DFT results

Ba2CeRuO6 (space group Fm-3m) was studied in PBEsol, where its crystal density equals 6.896 g/cc, its mean NN distance equals 2.199 Å, its cell parameter a equals 8.384 Å and its Ce-site bond length averaged over the 6 nearest neighbours equals 2.214 Å.